Calculated properties

[MACE-MPA-0 (machine-learned potential)] BaAu4As2 [C2/m, no. 12]: bulk elastic modulus = 42 GPa